Calculated properties

r²SCAN + T-matrix and Boltzmann transport run on wurtzite ZnO, palladium atom occupying a zinc lattice site, charge state +1, 3 unpaired electrons, free-carrier scattering neglected, defect concentration 1 × 10²⁰ cm⁻³, directionally averaged (remark: this method missed its lab check on dopants that give free carriers; the defect's scattering is probably a little low; leaves out scattering by the defect's spin or reorientation) finished: lattice thermal conductivity κ_L at 300 K including only the force-constant perturbation of the defect = 37.0 W/m-K
PBEsol (partly with r²SCAN force constants) + T-matrix and Boltzmann transport run on ZnInGaO4 (zinc indium gallium oxide) (R3m), phosphorus atom occupying an oxygen lattice site, ordered crystal model, O site in a 3 Ga/1 Zn coordination shell, defect charge q = -1, N_def = 1×10^20 cm^-3, phonon-electron scattering omitted (remark: the same calculation in r2SCAN missed its lab check on dopants that give free carriers; the defect's scattering is probably a little low; the real, disordered material conducts heat much less well) finished: phonon thermal conductivity parallel to the c-axis at T = 300 K = 12.6 W/m-K
r²SCAN + T-matrix and Boltzmann transport run on 4H-SiC, tungsten atom occupying a carbon lattice site, 4H polytype, hexagonal C site, charge state +2, W relaxed off-center, resembling a vacancy-interstitial pair, free-carrier scattering neglected, defect concentration 1×10²⁰ cm⁻³ (remark: this method missed its lab check on dopants that give free carriers; the defect's scattering is probably a little low) finished: phonon thermal conductivity normal to the c-axis at 300 K = 86.0 W/m-K, phonon thermal conductivity parallel to the c-axis at T = 300 K = 81.9 W/m-K
PBEsol (partly with r²SCAN force constants) + T-matrix and Boltzmann transport run on monoclinic HfO2 (P2_1/c), copper atom occupying a hafnium lattice site, charge -2, 1 unpaired electron, Cu relaxed off the site, no free-carrier scattering, 1e20 defects/cm³, axes a < b < c (remark: the same calculation in r2SCAN missed its lab check on dopants that give free carriers; the defect's scattering is probably a little low; leaves out scattering by the defect's spin or reorientation; the host's anharmonic force constants fit less well than usual) finished: a-axis phonon thermal conductivity at 300 K = 10.1 W/m-K, b-axis lattice thermal conductivity κ_lat at 300 K = 11.6 W/m-K, κ_lat normal to the ab plane at 300 K = 8.69 W/m-K
HSE06 (partly with r²SCAN force constants) + T-matrix and Boltzmann transport run on corundum-type Ga2O3, carbon atom occupying an oxygen lattice site, 1×10²⁰ defects per cm³ in the -1 charge state, 1 unpaired spin each, without phonon-carrier scattering, isotropic average (remark: the same calculation in r2SCAN missed its lab check on dopants that give free carriers; leaves out scattering by the defect's spin or reorientation; the change in the bonds probably reaches beyond the atoms calculated) finished: κ_lat at 300 K with the defects modeled as pure mass disorder = 14.7 W/m-K
r²SCAN + T-matrix and Boltzmann transport run on rutile SnO2 (P4_2/mnm), phosphorus atom occupying an oxygen lattice site, q = +3, P relaxed into a vacancy–P_i-like complex, phonon–electron scattering omitted, n_def = 1 × 10^20 cm^-3, directional avg. (remark: this method missed its lab check on dopants that give free carriers; the defect's scattering is probably a little low) finished: κ_ph at 300 K for a 20 nm phonon-boundary scattering length = 7.69 W/m-K, κ_ph at 300 K for a 100 nm phonon-boundary scattering length = 11.2 W/m-K, κ_ph at 300 K for a 1000 nm phonon-boundary scattering length = 15.2 W/m-K
HSE06 (partly with r²SCAN force constants) + T-matrix and Boltzmann transport run on diamond (C), sodium at an interstitial site, q = -1, defect density 1×10²⁰ cm⁻³, without phonon-carrier scattering (remark: the same calculation in r2SCAN missed its lab check on dopants that give free carriers; from a small supercell, whose images affect the defect strongly) finished: κ_ph at 300 K for a 20 nm phonon-boundary scattering length = 56.7 W/m-K, κ_ph at 300 K for a 100 nm phonon-boundary scattering length = 130 W/m-K, κ_ph at 300 K for a 1000 nm phonon-boundary scattering length = 232 W/m-K
PBEsol (partly with r²SCAN force constants) + T-matrix and Boltzmann transport run on cubic In2O3, nitrogen atom occupying an oxygen lattice site, defect charge -1, carrier-phonon scattering not included (remark: the same calculation in r2SCAN missed its lab check on dopants that give free carriers; the defect's scattering is probably a little low) finished: lattice thermal conductivity at 300 K for a defect concentration of 1 × 10¹⁷ cm⁻³ = 12.8 W/m-K, phonon heat conductivity for 1 × 10¹⁸ defects per cubic centimetre at 300 K = 12.8 W/m-K, k_L (300 K, defect conc. 1e19 cm⁻³) = 12.8 W/m-K, lattice thermal conductivity (LTC) with 1 × 10^20 defects/cm^3 at T = 300 K = 12.6 W/m-K, κ_L at 300 K with 1 × 10²¹ defects/cm³ = 11.2 W/m-K